LDA predicts that the tetragonal BaIrRhSn<sub>2</sub>(100) surface (No. 119) (6.7 Å thick film) has a workfunction of 3.77 eV.
PET-OMAD-S+D3(BJ) (machine-learned potential) predicts that tetragonal Al<sub>2</sub>Se<sub>2</sub>Te (No. 109) has a ΔE<sub>f</sub> of -0.60 eV atom⁻¹.
PBEsol predicts that a (11-20)-oriented film of In<sub>3</sub>Te<sub>2</sub> (t ≈ 9 Å, outermost In atoms replaced with Ga) has an average nearest-neighbor distance of 2.941 Å, a vertical distance between the top and bottom atoms of 6.825 Å and a shortest interatomic distance between a substituted site and the remainder of the film of 2.935 Å.
HSEsol gives barite-type BaCrO<sub>4</sub> a calculated smallest direct gap of 4.506 eV. When BaCrO4 (Pnma) is measured, the band gap is 2.6 eV.
r²SCAN gives GaAlAg12In2 (I4/mmm) a ΔE<sub>f</sub> of -0.02 eV atom⁻¹.
LDA predicts that trigonal C<sub>2</sub>HfTa<sub>3</sub> (No. 164) has an average DOS within approximately ±0.4 eV of the Fermi level of 0.554 states/eV per atom.
r²SCAN gives trigonal CHfSbZr (No. 164) an average DOS within approximately ±0.4 eV of the Fermi level of 0.451 states/eV per atom.
r²SCAN predicts that the tetragonal LaRhScSi<sub>2</sub>(100) surface (No. 119) (4.2 Å thick film) has a workfunction of 2.61 eV.
PBEsol gives trigonal BaO<sub>6</sub>SbTa (No. 149) an average ε<sub>∞</sub> of 3.848, a directionally averaged long-wavelength refractive index of 1.962 and a linear birefringence (e-ray index minus o-ray index) of -0.251.
HSE06 gives Cu2InAlTe4 (I-42m) a ΔE<sub>f</sub> of -0.47 eV atom⁻¹.
r2SCAN+SOC gives hexagonal In<sub>3</sub>Pd<sub>2</sub>PtU<sub>3</sub> (No. 174) a net spin moment of 0.81 μB per atom.
r²SCAN predicts that the tetragonal CaZn<sub>5</sub>Zr<sub>4</sub>(101) surface (No. 123) (9.9 Å thick film) has an E<sub>surf</sub> of 1.71 J m⁻².
PET-MAD-S 1.6 (machine-learned potential) predicts that V2CSn MAX phase (P63/mmc) has an average volume per atom of 13.4 Å^3/atom.
AM05 gives the trigonal CoNi<sub>4</sub>Pd(11-20) surface (No. 156) (7.6 Å thick film) (remark: doubtful: it includes the strain energy of another functional's geometry) an E<sub>surf</sub> of 2.66 J m⁻².
r2SCAN+SOC gives a substitutional S impurity at the As site in hexagonal ordered AlP<sub>0.5</sub>As<sub>0.5</sub> (No. 187) (on 1 of 9 sublattice sites) (remark: doubtful: it includes the strain energy of another functional's geometry) a substitution energy E<sub>sub</sub> of -1.50 eV.
PBEsol gives rhombohedral AsGaSZn (No. 160) an average volume per atom of 21.0 Å^3/atom.
LDA predicts that the tetragonal Ni<sub>2</sub>SnU<sub>2</sub>(100) surface (No. 127) (6.7 Å thick film) has a net spin moment of 0.35 μB per atom.
HSE06 gives the (11-20) surface of Ba2H3I (P-3m1) (11.1 Å film) a separation of the film's two opposite outermost atomic planes of 9.376 Å and a closest atom–atom distance of 2.468 Å.
HSE06 predicts that a neutral S vacancy in trigonal Cd<sub>3</sub>Mg<sub>3</sub>STe<sub>5</sub> (No. 156) (supercell size: 48 atoms) has a calculated widest band gap in the vicinity of the Fermi level of 1.202 eV and a calculated highest occupied to lowest unoccupied eigenvalue gap of 1.202 eV.
r2SCAN+SOC predicts that trigonal BaPtSr (No. 156) has an average DOS within approximately ±0.4 eV of the Fermi level of 0.475 states/eV per atom.
HISS predicts that the monoclinic Ga<sub>2</sub>O<sub>7</sub>Si<sub>2</sub>(110) surface (No. 12) (9.7 Å thick film) has an ionization potential (IP) of 9.87 eV.
PBEsol gives a substitutional Cl impurity at the Se site (site 2 of 3) in monoclinic AsSe<sub>5</sub>Y<sub>6</sub> (No. 12) (on 1 of 15 sublattice sites) a substitution energy E<sub>sub</sub> of 1.08 eV.
AM05 predicts that a neutral K vacancy (site 1 of 2) in K3Ta2PbO9 (P-3m1) (30-atom cell, from the pure elements) (remark: doubtful: it includes the strain energy of another functional's geometry) has a defect formation energy of 4.58 eV.
r2SCAN+SOC gives the (010) surface of Y6PtZn5 (Cmmm) (7.4 Å film) a calculated bandgap energy of 0.00 eV.